DFT (LDA) run on (11-20)-oriented rhombohedral rubidium hexafluoroantimonate surface (#148), 11.6 Å film finished: ionization energy = 9.9 eV
DFT-PBE run on tohdite (HAl5O8), Al-site Ge (Ge_Al) (site 1 of 3), 1 in 10 (remark: doubtful) finished: net spin moment of the cell = 0.125 μB, largest spin moment on one atom = 0.025 μB
PET-OMat-S (machine-learned potential) run on orthorhombic Al3In2P5 (#44) (remark: without LO-TO splitting) finished: top optical phonon = 430 cm-1
revTPSS run on triclinic In6P3As2Sb (#1), neutral P on the As site (P_As) (site 2 of 2), 24-atom cell finished: theoretical gap between filled and empty levels = 0.000 eV
DFT-PBEsol run on B2 PdAl (#221), Al-site Y (Y_Al), 1 in 16 finished: density of states within about 0.4 eV of the Fermi level = 0.314 states/eV per atom
HSE06@PBE run on (100)-oriented monoclinic Na5Cl3I2 surface (#12), 18.4 Å film finished: ionization energy = 7.2 eV
DFT-PBEsol run on (100)-oriented orthorhombic Zn2SeTe surface (#31), 4.1 Å film finished: electron affinity = 3.0 eV
DFT-PBEsol run on orthorhombic Re2YSiC (#63) finished: density of states within about 0.4 eV of the Fermi level = 0.483 states/eV per atom
DFT (LDA) run on (11-20)-oriented hexagonal Ag3Ge surface (#187), 8.6 Å film finished: mean distance to the nearest neighbour = 2.708 Å, distance between the film's outermost nuclei = 7.247 Å, shortest distance between two atoms = 2.663 Å
DFT-PBEsol run on zinc-blende gallium bismuthide, neutral interstitial O atom (O_i), 32-atom cell (remark: doubtful) finished: density of states within about 0.4 eV of the Fermi level = 0.219 states/eV per atom
DFT-PBEsol run on monoclinic In5Ag2 (#12), neutral In vacancy defect (Vac_In) (site 3 of 3), 28-atom cell finished: density of states within about 0.4 eV of the Fermi level = 0.385 states/eV per atom
DFT (LDA) run on (010)-oriented monoclinic Al3ScN4 surface (#8), 4.8 Å film (remark: doubtful: it includes the strain energy of another functional's geometry) finished: surface energy = 2.1 J/m2
DFT-PBE run on hexagonal CrMoC2 (#194) finished: density of states within about 0.4 eV of the Fermi level = 0.377 states/eV per atom
DFT-r2SCAN run on Cu3PSe4 (Pmn21), neutral Se vacancy (site 3 of 3), 32-atom cell finished: mean outward shift of the defect site's first shell of neighbours = 0.392 Å, largest shift of a host atom = 0.680 Å
MS2 run on triclinic Ge2SnSiO8 (#2) (remark: doubtful: it includes the strain energy of another functional's geometry) finished: energy of mixing from GeSiO4 and GeSnO4 in the P21/c structure = 37.27 meV/atom
vdW-DF-cx run on hexagonal VTaN2 (#174) (remark: doubtful: it includes the strain energy of another functional's geometry) finished: energy of formation = -1.2 eV/atom